crystal	space group	method	remark	result
CoNiRuSi₆	Imm2	PBE	doubtful: it includes the strain energy of another functional's geometry	ΔE_f -0.34 eV atom⁻¹
PtPdSi₂	Pmn2₁	PET-OMat-S (machine-learned potential)	-	bulk modulus B 158 GPa